| compound | symmetry | system | method | remark | result |
|---|---|---|---|---|---|
| bixbyite indium oxide | Ia-3 | Re-on-In substitution, on In bonded to 6 O at 2.18 Å on average, magnetization 2 μB per cell at charge +2 and 3 μB per cell at charge +1, not the lowest-energy form at charge +2 | HSE06 | - | (+2/+1) charge transition level above the VBM 1.80 eV; (+2/+1) charge transition level below the CBM 0.80 eV |
| regular Si-Si bond with added NH near the interface of Si4O5N2 on Si(001) | - | in the amorphous Si₄O₅N₂, 0.1 Å away from interface 2 | r²SCAN | one site in one model; the passivant doesn't stay bonded at the defect; the defect moves or rebonds away from this site; this method missed its lab check | N–H separation at charge state 0 1.017 Å; ωe of the N-H stretch, charge state 0 3460 cm⁻¹; anharmonic ν(N-H), q = 0 3302 cm⁻¹; harmonic N-D stretching-mode wavenumber in the 0 charge state 2529 cm⁻¹; anharmonic N-D stretch wavenumber at charge state 0 2443 cm⁻¹ |
| tetragonal rutile tin dioxide | - | Cl-on-O substitution, BTE-RTA, T = 300 K, q = +1, n_def = 1e20 cm⁻³, carrier-phonon scattering not included | PBEsol (partly with r2SCAN force constants) + T-matrix and Boltzmann transport | the same calculation in r2SCAN missed its lab check on dopants that give free carriers; the defect's scattering is probably a little low | frequency at which the cumulative κL reaches 50% of its total 2.8 THz; phonon mean free path ℓ at which the normalised accumulated κ is 50% 56 nm |
| transition state for diffusion of S into the Si-terminated C49-TiSi2(021) surface | - | axes a < c < b, 1.2 S atoms/nm², between its most stable site up to 2.37 Å deep and that 2.37 to 4.73 Å deep | rev-vdW-DF2 | the real surface would probably be partly covered by its own adatoms | maximum relaxation distance of any host atom 0.72 Å; elastic strain energy stored in the host lattice 3.54 eV |
| wurtzite aluminum nitride | - | H–Be defect pair (Hᵢ–Be_Al), charge -1, spin 1/2, about Cs symmetry, nucleus: Al with 4 N at 1.90 to 1.92 Å and 1 H at 1.94 Å, 1.94 Å from the atom with the most spin, mean of 2 alike | HSE06 | this charge is never the stable one; the isotropic part lacks core polarization | principal ²⁷Al hyperfine coupling of smallest magnitude -13.1 MHz; ²⁷Al principal hyperfine constant Aii (middle in magnitude) -18.5 MHz; largest-magnitude principal component of A(²⁷Al) -18.7 MHz |
| SiO₂/Si₃N₄ interface | - | Si dangling bond (backed by three N) with Sb in place of the Si (charge +1; spin moment 1 μB; 6.7 Å into the amorphous Si3N4 from the interface; nearest its centre are Sb at 0.0 Å, N at 2.0 Å and N at 2.0 Å) in a stack | PBEsol on HSE06 geometries | atoms' shifts narrowly missed their lab check; one small model of the interface | defect-induced initial-state Si 2p core-level shift for one atom 3.1 Å from the defect center 0.40 eV; defect-induced initial-state Si 2p core-level shift for one atom 3.2 Å from the defect center 0.47 eV; defect-induced initial-state Si 2p core-level shift for one atom 3.3 Å from the defect center 0.39 eV; defect-induced initial-state Si 2p core-level shift for one atom 3.4 Å from the defect center 0.39 eV; defect-induced initial-state N 1s core-level shift for one atom 3.4 Å from the defect center 0.41 eV; change in Si 2p binding energy on introducing the defect (initial-state model, single atom, lower in value of 2 kinds of site 3.5 Å from the defect centre) 0.47 eV |
| fluorinated monoclinic HfO2(-111), with 18.3 F per nm², then modified (O replaced by 2 F: 2.3 per nm²) | - | recoil ejection of HfF4 from the surface, kick along the outward normal to the group HfF4 as a whole with ligands that it shared with its neighbours, which has 3 Hf-F and 2 F-Hf bonds to the surface and whose Hf lies 1.52 Å below the highest atom, 1.31 nm² cell at 0 K | r²SCAN | - | mean length of its Hf-F bonds to the surface before the kick 2.21 Å; mean length of its F-Hf bonds to the surface before the kick 2.06 Å; mean Hf-F bond length within the group before the kick 2.01 Å; Q_Bader(group) before recoil 0.06 e; q(Hf) of the kicked atom (Bader partitioning, before recoil) 2.77 e; mean Bader charge on the bonded F neighbors before the kick -0.75 e |
| initially clean α-Al₂O₃(1-102) surface with 6.6 O atoms per nm² each replaced by 2 Cl | - | reaction O(surface) + Cl2(g) → 2 Cl(surface) + 1/2 O2(g), cell area 1.22 nm² | r2SCAN+rVV10 | not checked against measurements; a rebuilt layer, which a real surface needn't reach | average ΔE of reaction over the coverage range from zero to the present coverage -0.08 eV |